Calculated properties

Compound  Case  Theory  Remark  Result
(101)-oriented alpha-cristobalite SiO2 with 4.9 Q3 Si-OH surface sites per nm²  band of the Ge-O stretch of OH bonded to Ge (one mode per cell) at the reacting site before the step Ge-O-H* + HfCl4 → Ge-O-HfCl3* + HCl (earlier: GeCl4 binds at O-H and loses Cl as HCl, then H2O replaces the grafted group's Cl with OH, releasing HCl (three times)), supercell cross-section 1.6 nm²  r²SCAN+rVV10  not checked against measurements  per-cell infrared absorption intensity for light polarized normal to the surface 0.0 km/mol
hexagonal-phase La2O3(0001), bare  band of the torsion of CH3 bonded to N (mixed with the skeletal bend at N bonded to two C and two La; one mode per cell) at the reacting site after the step SiMe3(NMe2) → SiMe3* + NMe2*, supercell cross-section 1.2 nm²  DFT (PBEsol)  not checked against measurements; the product may have lower forms; less sure, as it couples to atoms that were held; rough, from few k-points  IR intensity per cell summed over both in-plane directions 110 km/mol
hydroxyl-terminated monoclinic HfO2(-111) with 2.3 terminal and 2.3 bridged OH per nm²  band of the rock of CH2 bonded to C and Ga (3 modes per cell) at the reacting site after the step O-H* + GaEt3 → O-GaEt2* + C2H6, supercell cross-section 1.3 nm²  DFT (PBEsol)  not checked against measurements; the product may have lower forms  per-cell infrared absorption intensity for light polarized normal to the surface 140 km/mol
a-InGaZnO4 with 6.9 surface OH sites per nm²  band of the symmetric Si-O stretch of O bonded to Ga and Si (mixed with the bend of OH bonded to Ga and In; Ga-O stretch of O bonded to Ga and Si; one mode per cell) at the reacting site after the step O-H* + O-SiH3* → (O)2SiH2* + H2 (earlier: SiH3(NiPr2) binds at O-H and loses NiPr2 as HNiPr2), supercell cross-section 1.2 nm²  r²SCAN+rVV10  not checked against measurements; one small patch, and a learned potential made the glass; the product may have lower forms  per-cell infrared absorption intensity for light polarized normal to the surface 83 km/mol
otherwise hydrogen-terminated Si(110) surface  band of the bend of GeH bonded to three Si (2 modes per cell) at the reacting site before the step Cl* + H* → HCl(g) (at two bonded surface atoms (Si-Cl and Ge-H)), supercell cross-section 1.3 nm²  rev-vdW-DF2  not checked against measurements  per-cell infrared absorption intensity for light polarized normal to the surface 1.2 km/mol
β-Si3N4(0001) with 6.0 NH2 and 6.0 NH per nm²  band of the N-H stretch of NH bonded to two Si (one mode per cell) at the reacting site before the step N-HfCl(NH2)2* + NH3 → N-Hf(NH2)3* + HCl (earlier: HfCl4 binds at N-H and loses Cl as HCl, then NH3 replaces the grafted group's Cl with NH2, releasing HCl (twice)), 1.5 nm² cell  DFT (PBEsol)  not checked against measurements; rough, from few k-points  IR intensity per cell summed over both in-plane directions 150 km/mol
pristine Ru(0001)  band of the W-C stretch of C bonded to O and W (mixed with the skeletal bend at C bonded to O and Ru; 2 modes per cell) at the reacting site after the step W(CO)5* → W(CO)4* + CO* (earlier: W(CO)6 dissociates at its bond to CO), supercell cross-section 1.0 nm²  DFT (PBEsol)  not checked against measurements; the product may have lower forms  per-cell infrared absorption intensity for light polarized normal to the surface 5.5 km/mol
hydroxylated α-Al2O3(0001) surface with 15.3 bridging OH groups per nm²  band of the bend of OH bonded to two Al (the highest in wavenumber of 3 such; one mode per cell) at the reacting site before the step O-SiMe3* + AlMe3 → O-AlMe2* + SiMe4 (earlier: SiMe3(NMe2) binds at O-H and loses NMe2 as HNMe2), supercell cross-section 1.4 nm²  rev-vdW-DF2  not checked against measurements  per-cell infrared absorption intensity for light polarized normal to the surface 56 km/mol
Ge(100)-(2×1) with 0.5 ML SH and 0.5 ML H (one of each on every dimer, SH all on one side of the row)  band of the Ge-S stretch of S bonded to Ge and Hf (mixed with the Hf-S stretch of S bonded to Ge and Hf; one mode per cell) at the reacting site after the step S-H* + Hf(NMe2)4 → S-Hf(NMe2)3* + HNMe2, supercell cross-section 1.3 nm²  rev-vdW-DF2  not checked against measurements; the product may have lower forms  per-cell infrared absorption intensity for light polarized normal to the surface 41 km/mol
AlN(10-10), with one NH2 on each top Al and one H on each top N  band of the Hf-Cl stretch of Cl bonded to Hf (one mode per cell) at the reacting site after the step N-H* + HfCl4 → N-HfCl3* + HCl, 0.9 nm² cell  DFT (PBEsol)  not checked against measurements; the product may have lower forms; less sure, as it couples to atoms that were held; rough, from few k-points  IR intensity per cell summed over both in-plane directions 17 km/mol